Computed values

## K3P [P63/mmc]
evGW0 results
calculated band gap: 1.2 eV

## SrCa2AsN [Pnma]
DFT (r2SCAN) results
volume: 23 Å³ per atom

## SnGeSe2 [P21/m]
G0W0 from r2SCAN results
least direct gap by G0W0 from r2SCAN: 1.72 eV
excess of the least direct gap over the band gap by G0W0 from r2SCAN: 0.35 eV

## As2S3 [P31m]
vdW-DF-cx results
density: 3.20 g/cm³
energy above competing phases: 42 meV/atom
measured: As2S3 (phase not stated): density = 3.48 g/cm³ (specific gravity relative to water)

## MnBr2 [I-42d]
r2SCAN+U+rVV10 results
largest atomic moment: 4.41 μB
magnetisation: 0.00 T
lead of parallel spins over the best other order: -40 meV per magnetic atom
measured: MnBr2 (trigonal, P-3m1): ordered moment = 5 μB (for Mn, 1.35 K)

## GaPtMn6 [P4/mmm]
DFT (r2SCAN) results
density: 8.49 g/cm³
cohesive energy: 3.79 eV/atom
states at Fermi level: 0.60 per eV per atom

## thoreaulite (Ta2SnO6)
DFT (r2SCAN) results
density: 8.20 g/cm³
energy above competing phases: -28 meV/atom
cohesive energy: 6.77 eV/atom

## Rb2SbBrCl4 [P1]
hybrid DFT (HSE06) results
calculated least direct gap: 4.38 eV

## CrCu2NaCl6 [R-3]
DFT (PBE) results
energy of formation: -1.0 eV per atom

## CoCrKP2 [I-4m2]
DFT (r2SCAN) results
density: 3.68 g/cm³
energy above competing phases: 26 meV/atom
cohesive energy: 3.71 eV/atom
states at Fermi level: 0.33 per eV per atom

## TiSc2O2S2 [P63/mmc]
DFT (r2SCAN) results
density: 3.93 g/cm³

## BeSiP2 [P-4m2]
DFT (r2SCAN) results
density: 2.47 g/cm³
energy above competing phases: 8 meV/atom